First-principles data

formula, symmetry, theory, result
Zr3Si, Pnma, r2SCAN, mean Bader effective charge QB of Zr 0.74 e; mean Bader effective charge QB of Si -2.23 e
zirconium platinum hydride ZrPtH, P4/nmm, r2SCAN, mean Bader effective charge QB of Zr 1.87 e; mean Bader effective charge QB of Pt -1.18 e; mean Bader effective charge QB of H -0.70 e
Ag3Al5, C2/m, r2SCAN, mean Bader effective charge QB of Ag -0.88 e; mean Bader effective charge QB of Al 0.53 e
Rb2CuMnI6, Cm, r²SCAN+U+rVV10, mean Bader effective charge QB of Rb 0.85 e; mean Bader effective charge QB of Cu 0.49 e; mean Bader effective charge QB of Mn 1.19 e; mean Bader effective charge QB of I -0.56 e
V-Fe-Ru compound V₆FeRu₅, Immm, r2SCAN, mean Bader effective charge QB of V 1.05 e; mean Bader effective charge QB of Fe -0.38 e; mean Bader effective charge QB of Ru -1.19 e
C₁₃H₁₁IN₂O₄S, P1̄, r²SCAN+rVV10, mean Bader effective charge QB of C 0.02 e; mean Bader effective charge QB of H 0.12 e; mean Bader effective charge QB of O -0.94 e; mean Bader effective charge QB of N -0.57 e; mean Bader effective charge QB of S 3.19 e; mean Bader effective charge QB of I 0.12 e
sodium magnesium ruthenium hydride Na₂Mg₂RuH₈, Pbam, r2SCAN, mean Bader effective charge QB of Na 0.85 e; mean Bader effective charge QB of Mg 1.67 e; mean Bader effective charge QB of Ru -0.19 e; mean Bader effective charge QB of H -0.61 e
Ni2ZnP, Pnma, r2SCAN, mean Bader effective charge QB of Ni 0.01 e; mean Bader effective charge QB of Zn 0.48 e; mean Bader effective charge QB of P -0.49 e
C₄H₆O₂S₄, P1̄, r²SCAN+rVV10, mean Bader effective charge QB of C 0.34 e; mean Bader effective charge QB of H 0.08 e; mean Bader effective charge QB of O -1.18 e; mean Bader effective charge QB of S 0.12 e
rubidium magnesium scandium fluoride RbMgScF₆, Imma, r2SCAN, mean Bader effective charge QB of Rb 0.94 e; mean Bader effective charge QB of Mg 1.80 e; mean Bader effective charge QB of Sc 2.25 e; mean Bader effective charge QB of F -0.83 e
lanthanum iridium germanide LaIrGe, P6₃/mmc, r2SCAN, mean Bader effective charge QB of La 1.60 e; mean Bader effective charge QB of Ir -1.41 e; mean Bader effective charge QB of Ge -0.20 e
potassium lanthanum mercury chloride KLaHg₂Cl₈, P1̄, r²SCAN+rVV10, mean Bader effective charge QB of K 0.86 e; mean Bader effective charge QB of La 2.12 e; mean Bader effective charge QB of Hg 0.95 e; mean Bader effective charge QB of Cl -0.61 e
Sc-Zr-Rh compound ScZr₄Rh, C2/m, r2SCAN, mean Bader effective charge QB of Sc 1.35 e; mean Bader effective charge QB of Zr 0.26 e; mean Bader effective charge QB of Rh -2.40 e
Y4Mg3Bi, R-3m, r2SCAN, mean Bader effective charge QB of Y 1.07 e; mean Bader effective charge QB of Mg -0.73 e; mean Bader effective charge QB of Bi -2.10 e
Pd-Zn compound Pd₁₃Zn₃, Amm2, r2SCAN, mean Bader effective charge QB of Pd -0.13 e; mean Bader effective charge QB of Zn 0.57 e
cesium titanium iodide CsTiI₃, C2/c, r²SCAN+U+rVV10, mean Bader effective charge QB of Cs 0.85 e; mean Bader effective charge QB of Ti 1.35 e; mean Bader effective charge QB of I -0.73 e
Zr-Fe-In compound Zr₆Fe₂In, Immm, r2SCAN, mean Bader effective charge QB of Zr 0.88 e; mean Bader effective charge QB of Fe -1.88 e; mean Bader effective charge QB of In -1.53 e
Rb-Na-Hg compound RbNaHg₄, P6/mmm, r2SCAN, mean Bader effective charge QB of Rb 0.76 e; mean Bader effective charge QB of Na 0.81 e; mean Bader effective charge QB of Hg -0.39 e
BaAuAl2, R-3m, r2SCAN, mean Bader effective charge QB of Ba 1.15 e; mean Bader effective charge QB of Au -3.16 e; mean Bader effective charge QB of Al 1.01 e
Ra₂NpO₂(PO₄)₂, C2/m, r²SCAN+U, mean Bader effective charge QB of Ra 1.74 e; mean Bader effective charge QB of Np 2.92 e; mean Bader effective charge QB of P 3.85 e; mean Bader effective charge QB of O -1.41 e
Ni-Cu-Sn compound Ni₁₄CuSn, Amm2, r2SCAN, mean Bader effective charge QB of Ni -0.04 e; mean Bader effective charge QB of Cu -0.04 e; mean Bader effective charge QB of Sn 0.55 e
titanium niobium silicide TiNbSi, Pnma, r2SCAN, mean Bader effective charge QB of Ti 1.25 e; mean Bader effective charge QB of Nb 0.34 e; mean Bader effective charge QB of Si -1.59 e
Y-Ni-Al compound Y₆NiAl₂, P6̄2m, r2SCAN, mean Bader effective charge QB of Y 1.19 e; mean Bader effective charge QB of Ni -2.71 e; mean Bader effective charge QB of Al -2.21 e
Ag₂CdSiTeS₃, Cm, r2SCAN, mean Bader effective charge QB of Ag 0.38 e; mean Bader effective charge QB of Cd 0.87 e; mean Bader effective charge QB of Si 2.26 e; mean Bader effective charge QB of Te -0.51 e; mean Bader effective charge QB of S -1.13 e